Calculated properties

Q: What does rVV10 give for RhMn3Te8 (R-3m, No. 166)?
A: The density of states within about 0.4 eV of the Fermi level is 0.536 states/eV per atom, the spin polarisation near the Fermi level is 4.74 %, the shear modulus (Hill average) is 12.08 GPa, the Young's modulus (Hill average) is 32.28 GPa, the elastic constant C11 is 61.48 GPa and the elastic constant C12 is 21.48 GPa.

Q: What does r2SCAN+rVV10 give for a neutral Sb-on-Si antisite in Ni9Si2Sb (P4/mmm) (48-atom cell) (remark: doubtful: the average over energy may be far from the value at the Fermi level itself, and can even change the other way)?
A: The density of states within about 0.4 eV of the Fermi level is 0.578 states/eV per atom.

Task: estimate the PBEsol result for FePt9Ga2 (P4/mmm, No. 123) (remark: not the ground state).
Answer: density of states within about 0.4 eV of the Fermi level 0.703 states/eV per atom, spin polarisation near the Fermi level -1.31 % and largest spin moment on one atom 3.369 μB

Q: What does PBEsol give for a neutral Sb vacancy (site 2 of 2) in Ca8Sb5Te (I-4) (28-atom cell) (remark: doubtful: the average over energy may be far from the value at the Fermi level itself, and can even change the other way)?
A: The density of states within about 0.4 eV of the Fermi level is 0.111 states/eV per atom.

Task: estimate the r2SCAN result for a neutral Mg vacancy defect (Vac_{Mg}) (next to 2 In and 10 Mg) in Mg8In (I4/mmm, No. 139) (27 atoms/cell).
Answer: density of states within about 0.4 eV of the Fermi level 0.403 states/eV per atom

Q: What does HSE06 give for Ti2Hf2MoC5 (R-3m, No. 166)?
A: The density of states within about 0.4 eV of the Fermi level is 0.171 states/eV per atom.

Task: estimate the r2SCAN+D3(BJ) result for Sc2RhGa3 (P63/mmc, No. 194) (remark: doubtful: the average over energy may be far from the value at the Fermi level itself, and can even change the other way).
Answer: density of states within about 0.4 eV of the Fermi level 0.538 states/eV per atom

Task: estimate the GAM result for Cu-site Pt (Pt_{Cu}) in PdCu2In (P4/mmm, No. 123) (1-in-16 replacement).
Answer: density of states within about 0.4 eV of the Fermi level 0.361 states/eV per atom